When a freestanding 2.94 nm thick membrane with (111) surface orientation, made of Pt in Fm3̄m (number of atomic layers N = 13) is calculated with PBEsol, the relaxed interlayer spacing (layers 1 and 2 from the top) is 2.279 Å, the relaxed interlayer spacing (layers 2 and 3 from the top) is 2.252 Å and the relaxed interlayer spacing (layers 3 and 4 from the top) is 2.254 Å.

We ran r2SCAN on Al1 Ru1 in Pm3̄m (sheared along [001] on the (110) plane with hydrostatic pressure held at 8 GPa, remaining stresses relaxed, stress and strain referenced to the hydrostatically compressed crystal) (remark: run without spin, though a magnetic state lies lower at the highest stress) and found that its lowest phonon frequency (over a small supercell's wavevectors without the translations, negative if imaginary, at 14% shear strain) is 2.48 THz and its lowest phonon frequency (over a small supercell's wavevectors without the translations, negative if imaginary, at 17.5% shear strain) is 1.39 THz.

We ran r2SCAN with HSE06 band edges on a Si substitutional on Al in Al7 B1 N8 in Cm (ordered alloy, Wyckoff 4b, NN: 4 N, d_avg = 1.88 Å, Δμi = 0 vs. pure elements) (remark: a lower state may be missing; not checked against measurements) and found that its formation energy with Fermi level in mid gap is 0.05 eV and its most stable charge with Fermi level in mid gap is 1 e.

We ran r2SCAN+rVV10 on pseudomorphic Ag on bare ZrN(100) (2 monolayers) and found that its work function is 3.95 eV, its shortest distance from the first layer to substrate N is 2.34 Å, its Bader charge per atom of the first layer is -0.13 e, its magnitude of the top layer's Hirshfeld spin moment per atom is 0.00 μB and its top layer's d-band centre relative to the Fermi level is -4.36 eV.

When thermal ALD of Mo on Mo(321) from MoCl5, then H2 (doses: 10 Pa for 2 s then 100 Pa for 10 s, with 5 s purges) is calculated with a mean-field microkinetic model on r2SCAN+rVV10//rev-vdW-DF2 (worse than guessing on published processes) (remark: this model missed its lab check; depends on steps whose barriers are unknown; every site acts as a step edge in the model; no growth of Mo, with solid MoCl2 favoured; that may be false, as this functional puts deposition too far uphill), the net Mo growth per cycle (100 °C) is 0.00 atoms/nm², the net Mo growth per cycle (200 °C) is 0.00 atoms/nm² and the net Mo growth per cycle (300 °C) is 0.00 atoms/nm².

When In1 P1 in F4̄3m ([111] compression with full transverse and shear relaxation) is calculated with RPBE, the true compressive stress (at 12% compressive strain) is 11.1 GPa, the true compressive stress (at 14% compressive strain) is 12.5 GPa, the true compressive stress (at 16% compressive strain) is 13.7 GPa, the true compressive stress (at 18% compressive strain) is 14.7 GPa, the true compressive stress (at 20% compressive strain) is 15.6 GPa and the true compressive stress (at 22% compressive strain) is 16.0 GPa.

When an O atom (bonded to 2 In and 2 Ga; 3.10 Å from the defect) at an O vacancy holding one H (charge +1; as H on metal; the missing O was bonded to 2 In and 1 Ga; nearest metals In at 2.0 Å, In at 2.2 Å, Ga at 2.9 Å, Ga at 3.1 Å and Zn at 3.2 Å) in low-density amorphous InGaZnO₄ (5.53 g/cm³) is calculated with r2SCAN (remark: such values missed their lab check; a learned potential made the glass), the quadrupole coupling C_Q of ¹⁷O is 3.07 MHz and the field-gradient asymmetry η is 0.51.

When an In atom (bonded to 6 O at 2.15 to 2.49 Å; 3.1 Å from the defect's centre; 0.7 Å into the amorphous InGaZn4O7 from the interface) at an O vacancy with added 2 F (charge 0; 0.9 Å into the amorphous Al2O3 from the interface) in a stack of amorphous Al2O3 on amorphous InGaZn4O7 is calculated with HSE06 (remark: one small model of the interface), the intrinsic-atomic-orbital (IAO) charge of In (ground state) is 1.25 e.

We ran rev-vdW-DF2 on additional O adatom on Ir(111) already carrying 5.0 O atoms/nm² (supercell area of 1.61 nm²) (remark: this method missed its lab check on clean surfaces; the clean surface's cell may differ in width) and found that its change in adsorption energy from the clean surface (positive if weaker) is 0.32 eV.

When polar orthorhombic (Pca21) Hf0.5Zr0.5O2 with Sc on 6.25% of the cation sites and compensating vacancies on 1.56% of the O sites ((111) film at +1% biaxial strain, one quasi-random Hf15Zr15Sc2O63 cell, single domain, axis 1 the long one and 3 along the polarization as counted from fluorite) is calculated with PBEsol (remark: not checked against measurements), the piezoelectric constant d33,f of a clamped film (along its normal) is -0.72 pm/V.

We ran ωB97M-V//ωB97X-D3(BJ) on the post-reaction complex of the abstraction RuCl₂(CO)₃ + H → RuCl(CO)₃ + HCl in the gas phase (doublet state) (remark: not checked against measurements) and found that its enthalpy at 298 K relative to the separated reactants is -186.4 kJ/mol.

When gaseous WOF4(OMe2) (name: (dimethyl ether)tetrafluorooxotungsten) is calculated with ωB97M-V without VV10//ωB97X-D3(BJ), the dipole moment is 4.85 D.

We ran RPBE//rev-vdW-DF2 on the reaction CHOH* → HCO* + H* on Si-terminated C54-TiSi2(111) (remark: not checked against measurements) and found that its reaction energy (each species adsorbed separately) is -0.67 eV.

We ran r2SCAN on HSE06 geometries on a missing Y atom in C-type Y₂O₃ (charge +1, spin 1, on the Y site with 6 O at a mean 2.28 Å, about C1 symmetry, nucleus: O with 3 Y at 2.15 to 2.23 Å, 3.14 Å from the atom with the most spin) (remark: the state is in doubt) and found that its net spin on the atom (in its Voronoi cell) is 0.099 electrons.

When the aqueous cleavage of the Si-H bond of Si(SiH3)3-H (a cluster model of silicon) by water (helped by F⁻) (associative pathway, 3 additional explicit waters, etchant concentration 1 mol/L) is calculated with B3LYP-D4/C-PCM (remark: this method missed its lab check), the Gibbs energy rise at 25 °C (between the two points that set ωB97M-V's barrier) is 160.3 kJ/mol.

We ran RPA@PBEsol//r2SCAN+rVV10 on the reaction O(surface) + H2S(g) → S(surface) + H2O(g) on HfO₂(1̄11) (monoclinic, initially bare) after O → S substitution at 5.3 nm⁻² (1.31 nm² supercell) (remark: not checked against measurements) and found that its mean reaction energy (from zero up to this coverage) is 0.14 eV.

When one ruthenium atom on an unsupported 1H-MoS₂ monolayer with two neighbouring columns of sulfur removed is calculated with r2SCAN+rVV10 (remark: this method missed its lab check), the binding energy (at its deepest site, against the free atom, positive if bound) is 5.06 eV, the energy relative to the free atom (at the transition state for passing through) is -3.67 eV, the energy relative to bulk Ru (at its deepest site) is 1.61 eV, the energy relative to bulk Ru (at the transition state for passing through) is 3.01 eV, the energy relative to an adatom on the pristine sheet (at its deepest site) is -2.21 eV and the energy relative to an adatom on the pristine sheet (at the transition state for passing through) is -0.81 eV.

We ran RPBE//PBE0-D3(BJ) on the gas-phase reaction Al(CH2CHCH2)(N(CH3)2)2 → Al(CH2CHCH)(N(CH3)2) + HN(CH3)2 (remark: not checked against measurements) and found that its reaction enthalpy at 298 K is 127.2 kJ/mol.

When the SiBr₂I₂ adsorbate on the Si termination of hexagonal MoSi₂(101̄1) is calculated with rev-vdW-DF2 (remark: this method missed its lab check), the adsorption energy (negative if bound) is -0.68 eV and the formation energy (against HBr(g), SiH4(g), HI(g) and H2(g)) is -3.50 eV.

We ran rev-vdW-DF2 on r2SCAN+rVV10 geometries on one Ar atom on free-standing monolayer 1H-WS2 with one S vacancy in the upper face (remark: r2SCAN+rVV10 missed its lab check on the few such cases measured) and found that its adsorption energy (in its physisorption well on the upper side, negative if bound) is -0.146 eV.

We ran PBEsol on rescaled r2SCAN geometries on a freestanding 3.13 nm thick membrane with (100) surface orientation, made of Al1 Rh1 in Pm3̄m (atomic layers: 21, termination: Al on both faces) (remark: this method missed its lab check on elements' work functions) and found that its work function is 4.10 eV.

We ran r2SCAN on an O atom (bonded to 1 In and 3 Zn; 3.38 Å from the defect) at interstitial H (charge -1; as a hydroxyl; nearest metals Zn at 2.5 Å, Zn at 2.5 Å, Zn at 2.6 Å, In at 2.6 Å and In at 2.6 Å) in amorphous ternary oxide containing indium and zinc in a mole ratio of 1 to 1 (remark: such values missed their lab check; a learned potential made the glass; metals trap two of the electrons, and in HSE06 such forms are almost never as stable as charge +1) and found that its quadrupole coupling C_Q of ¹⁷O is 1.95 MHz and its field-gradient asymmetry η is 0.44.

When the gas-phase dissociative ionization e⁻ + SnCl4(SMe2) → SnCl4⁺ + Me2S + 2 e⁻ is calculated with PBE0-D3(BJ)//ωB97X-D3(BJ) (remark: not checked against measurements), the thermochemical threshold energy at 0 K is 11.62 eV.

We ran rev-vdW-DF2 on r2SCAN+rVV10 geometries on one Hf atom on suspended single-layer 1H-WS₂ with two vertically aligned S vacancies, one per face (remark: not checked against measurements) and found that its barrier to pass through the sheet from where it lands is 5.20 eV.

We ran CCSD(T)//PBE0-D3(BJ) on the gas-phase reaction Al(OtBu)3 + NH3 → Al(NH2)(OtBu)2 + tBuOH (remark: not checked against measurements; the saddle lies below the separated products; the reactants first form a complex; the barrier from the reactants' complex may be much higher) and found that its activation enthalpy at 298 K (one step, from separated reactants) is -31.8 kJ/mol.

We ran ωB97M-V//ωB97X-D3(BJ) on the gas-phase unimolecular decomposition of the MnH(CO)₃ cation to Mn(CO)₃ + H⁺ (remark: not checked against measurements; a ground state's spin is unsure) and found that its dissociation energy at 0 K is 9.32 eV.

When gaseous Zr(MeCp)Me (name: methyl(methylcyclopentadienyl)zirconium) is calculated with ωB97M-V//ωB97X-D3(BJ), the change in the cation's energy on relaxing from the neutral's geometry is -0.16 eV.

When a pair of neutral B and Na atoms in vacuum (lowest electronic state found, head-on collision, vs. center-of-mass energy) is calculated with scalar-relativistic PBE0 (remark: not checked against measurements), the distance of closest approach (at 1 eV) is 1.726 Å, the distance of closest approach (at 3 eV) is 1.504 Å, the distance of closest approach (at 10 eV) is 1.156 Å, the distance of closest approach (at 30 eV) is 0.850 Å, the distance of closest approach (at 100 eV) is 0.602 Å and the distance of closest approach (at 300 eV) is 0.4159 Å.

We ran rev-vdW-DF2 on the band of the bend of SiH bonded to three Si (2 modes per cell) at the reacting site after the step GeH4(g) → GeH3* + H* (at two neighbouring top atoms (bare Si and bare Si)) on H/Si(111) (H-capped everywhere but the reacting site) (1.2 nm² surface cell) (remark: the product may have lower forms) and found that its harmonic wavenumber (intensity-weighted mean) is 606 cm-1.

When the gas-phase dissociative ionization e⁻ + nBuOH → CH3CH2CH2CH2O + H⁺ + 2 e⁻ (parent molecule: 1-butanol) is calculated with B2GP-PLYP-D3(BJ)//ωB97X-D3(BJ) (remark: this method's mean absolute error is over its lab check's limit), the thermochemical threshold energy at 0 K is 17.89 eV.

We ran r2SCAN+rVV10//rev-vdW-DF2 on CHC* on Co/Si-terminated CoSi₂(110) (supercell area of 1.21 nm²) (remark: not checked against measurements) and found that its mean formation energy per adsorbate (0.8 per nm², against CH4(g) and H2(g)) is 3.26 eV, its mean formation energy per adsorbate (3.3 per nm², against CH4(g) and H2(g)) is 3.32 eV, its mean formation energy per adsorbate (4.9 per nm², against CH4(g) and H2(g)) is 3.44 eV and its mean formation energy per adsorbate (6.6 per nm², against CH4(g) and H2(g)) is 3.59 eV.

We ran r2SCAN+rVV10 on antipolar o-Hf₀.₅Zr₀.₅O₂ (Pbca) with 3.12% Mg cation substitution compensated by 1.56% vacancies on the O sublattice (coherent with the (001) plane of the polar phase at +2% biaxial strain, in its own most stable orientation, one SQS supercell (Zr₁₆Hf₁₅MgO₆₃)) and found that its effective coordination number of Mg is 5.8, its mean bond length of Mg is 2.151 Å, its effective coordination number of Hf is 6.7, its mean bond length of Hf is 2.139 Å, its effective coordination number of Zr is 6.7 and its mean bond length of Zr is 2.160 Å.